Calculated properties

formula & symmetry & theory & shear modulus G [GPa] & Young's modulus of elasticity [GPa] \\
\hline
yttrium telluride (Y2Te5) & Cmcm, no. 63 & r2SCAN+rVV10 & 26 & 66 \\
zirconium titanium nitride (Zr2TiN3) & P-3m1, no. 164 & DFT (r2SCAN) & 165 & 410 \\
In16AgGe16Te47 & P1, no. 1 & r2SCAN+rVV10 & 15 & 37 \\
Mg2Ge3O8 & C2/m, no. 12 & r2SCAN+rVV10 & 62 & 164 \\
monoclinic InGaO3 & C2/m & r2SCAN+rVV10 & 61 & 161 \\
La2Mg2Sb3 & R-3m & r2SCAN+rVV10 & 31 & 79 \\
Mo-Cr-Ni compound Mo3Cr22Ni50 & P1, no. 1 & DFT (r2SCAN) & 100 & 256 \\
Fe-Co-Sn compound FeCo2Sn3 & Cmmm, no. 65 & DFT (r2SCAN) & 58 & 149 \\
barium yttrium silver selenide (BaYAgSe3) & Cmcm, no. 63 & r2SCAN+rVV10 & 27 & 69 \\
titanium vanadium nitride (TiV2N) & I4/mmm, no. 139 & DFT (r2SCAN) & 128 & 324 \\
rhombohedral Sb2Se3 & - & r2SCAN+D4 & 21 & 51 \\
hafnium gallium carbide (Hf2Ga3C4) & P63/mmc, no. 194 & DFT (LDA) & 145 & 351 \\
barium tantalum sulfide (Ba2TaS4) & I4/mmm, no. 139 & r2SCAN+rVV10 & 36 & 92 \\
iron cobalt germanide (FeCoGe4) & I422, no. 97 & DFT (r2SCAN) & 65 & 165 \\
Y-Ni-Al compound Y2Ni2Al & Immm, no. 71 & DFT (r2SCAN) & 37 & 98 \\
lead oxide (Pb2O3) & P21/c, no. 14 & r2SCAN+rVV10 & 39 & 101 \\
sodium palladium sulfide (NaPd2S3) & P-3m1, no. 164 & DFT (r2SCAN) & 14 & 37 \\
HfTi2C2 & R-3m & DFT (PBEsol) & 70 & 183 \\
barium niobium oxide (Ba3Nb2O7) & I4/mmm, no. 139 & DFT (r2SCAN) & 70 & 180 \\
calcium copper nitride (CaCuN) & P42/mmc, no. 131 & DFT (r2SCAN) & 53 & 137 \\
Zr3GeN & Cmcm, no. 63 & DFT (r2SCAN) & 97 & 244 \\
neodymium zinc nitride (Nd3ZnN) & Pm-3m, no. 221 & DFT (r2SCAN) & 49 & 120 \\
CsAsBr4 & C2/m & r2SCAN+rVV10 & 5 & 14 \\
strontium bismuth oxide (Sr5Bi3O) & I4/mcm, no. 140 & r2SCAN+rVV10 & 26 & 62 \\